Simulation summary

a mean-field microkinetic model on optB88-vdW//rev-vdW-DF2 (worse than guessing on published processes) predicts that thermal ALD of Rh on Rh(111) from Rh(hfac)(CO)2, then (CH3)2NNH2 (doses: 10 Pa for 2 s then 100 Pa for 10 s, with 5 s purges, hfac: hexafluoroacetylacetonate) (remark: this model missed its lab check; the model has no sink for the precursor's carbon, so any that stays limits growth; self-limited growth, with solid C favoured; not yet steady) has a net Rh deposition per ALD cycle at 200 °C of 1.3 atoms/nm².